formula  space group  method  result
Na2Li2ZnTeO6  C2  HSE06  calculated Eg (direct) 4.58 eV; calculated SOC-corrected band gap 4.44 eV; calculated minimum vertical band gap in the presence of SOC 4.59 eV
Na2YScO4  P2/m  HSE06  calculated band gap 5.8 eV